- amorphous HfO₂ with 6.7 OH per 100 Å² of surface, reaction O-[C3H9Si]* + ZrCp(NMe2)3 → O-Zr(C5H5)(NMe2)2* + [C3H9Si]NMe2 (ZrCp(NMe2)3 = (cyclopentadienyl)tris(dimethylamido)zirconium) at a full inhibitor layer of (dimethylamino)trimethylsilane (bound by SiMe3(NMe2) + H* → SiC3H9* + C2H7N; 2.5 per nm²), 1.19 nm² cell, gas at 10 Pa: transition-state theory on r2SCAN+rVV10 (remark: not checked against measurements; a higher saddle may lie on the way; a spectator ligand has slipped on or left its metal; from a constrained structure, not a true saddle; one patch of a glass that a learned potential made; with estimated vibrations) log₁₀ of the net reaction rate per surface site (s⁻¹) at 150 °C, side reactions ignored -31.3, log₁₀ of the net reaction rate per surface site (s⁻¹) at 250 °C, side reactions ignored -26.4, log₁₀ of the net reaction rate per surface site (s⁻¹) at 350 °C, side reactions ignored -23.0
- bare ruthenium(0001), reaction Ru(tmm)(CO)3 → C7H5O3Ru* + H* (by C-H scission; Ru(tmm)(CO)3 = tricarbonyl(trimethylenemethane)ruthenium) at a full inhibitor layer of (tert-butyl)(dimethylamino)dimethylsilane (bound by SiMe2(tBu)(NMe2) → SiC8H20N* + ½ H2; 1.9 per nm²), 1.57 nm² cell, gas at 10 Pa: transition-state theory on rev-vdW-DF2//r2SCAN+rVV10 (remark: not checked against measurements; an unconfirmed saddle; assumes that the H is carried off; the inhibitors move aside, over an unknown barrier; with estimated vibrations) log₁₀ of the net reaction rate per surface site (s⁻¹) at 150 °C, side reactions ignored -14.0, log₁₀ of the net reaction rate per surface site (s⁻¹) at 250 °C, side reactions ignored -11.6, log₁₀ of the net reaction rate per surface site (s⁻¹) at 350 °C, side reactions ignored -9.9
- amorphous SiO₂ with 4.1 OH per 100 Å² of surface, reaction O-H* + MoO2Cl2 → O-MoO2Cl* + HCl at a full inhibitor layer of benzoic acid (bound by PhCOOH + OH* → C7H5O2* + H2O; 3.4 per nm²), less one molecule per cell,, 1.45 nm² cell: r2SCAN+rVV10 (remark: not checked against measurements; one patch of a glass that a learned potential made; the slab has a lower form) E_TS − E(separated reactants) 0.04 eV, E_TS − E_IS, with the adsorbed state as initial state (IS) 0.99 eV, reaction energy from the separated reactants to the adsorbed products -0.11 eV, net reaction energy with reactants and products at infinite separation 0.01 eV
- bare copper(111), reaction SiH3(NSi2H6) → SiH3* + NSi2H6* at a full inhibitor layer of butanethiol (bound by BuSH → C4H9S* + ½ H2; 6.1 per nm²), less one molecule per cell,, 1.48 nm² cell, gas at 10 Pa: transition-state theory on rev-vdW-DF2//r2SCAN+rVV10 (remark: not checked against measurements; from a constrained structure, not a true saddle; the inhibitors move aside, over an unknown barrier; with estimated vibrations) log k (base 10, k in s⁻¹) for the surface reaction from the adsorbed state at 250 °C -12.7
- bare tungsten(110), reaction Mo(cht)(CO)3 → C10H7MoO3* + H* (by C-H scission; Mo(cht)(CO)3 = tricarbonyl(cycloheptatriene)molybdenum) at a full inhibitor layer of aniline (bound by aniline → C6H6N* + ½ H2; 2.7 per nm²), 1.48 nm² cell: rev-vdW-DF2//r2SCAN+rVV10 (remark: not checked against measurements) reaction energy from the separated reactants to the adsorbed products 0.20 eV
- bare TiN(100), reaction MoO2Br2 → MoO2Br* + Br* at a full inhibitor layer of butanethiol (bound by BuSH → C4H9S* + ½ H2; 5.6 per nm²), 1.78 nm² cell, gas at 10 Pa: transition-state theory on r2SCAN+rVV10 (remark: not checked against measurements; from a constrained structure, not a true saddle; other bonds change too; the inhibitors move aside, over an unknown barrier; the reference layer relaxed to a lower form; the top is only an upper limit; the top may be a constrained point on the way into the layer; with estimated vibrations) log10 of the first-order pre-exponential factor for reaction of the adsorbed species in s⁻¹ at 400 °C 11.5, log k (base 10, k in s⁻¹) for the surface reaction from the adsorbed state at 400 °C 3.5, log10 of the rate constant of the reverse reaction in s⁻¹ at 400 °C -3.0, log10 of the reaction probability per surface collision at 400 °C -11.5
- amorphous Al₂O₃ with 7.2 OH per 100 Å² of surface, MoO2Cl2 adsorbed on a full inhibitor layer of (dimethylamino)dimethyl(3,3,3-trifluoropropyl)silane (bound by SiMe2(C2H4CF3)(NMe2) + H* → SiC5H10F3* + C2H7N; 1.8 per nm²), 1.11 nm² cell: HSE06-D3(BJ)//r2SCAN+rVV10 (remark: not checked against measurements; one patch of a glass that a learned potential made; the slab has a lower form) adsorption energy of the intact molecule, negative when bound -0.50 eV
- OH-terminated wz-CoO(0001), 5.7 bridge-bonded OH per nm², a model for cobalt's native oxide, reaction Mo(C6H6)2 → Mo(C6H6)* + C6H6, 1.40 nm² cell, gas at 10 Pa: transition-state theory on optB88-vdW//r2SCAN+rVV10 (remark: r2SCAN+rVV10 missed its lab check on sticking probabilities; a lower path may exist; this method nearly closes the oxide's gap) Arrhenius activation energy of the surface reaction starting from the adsorbed state at 250 °C 0.76 eV, log k (base 10, k in s⁻¹) for the surface reaction from the adsorbed state at 250 °C 5.5, log10 of the rate constant of the reverse reaction in s⁻¹ at 250 °C 1.5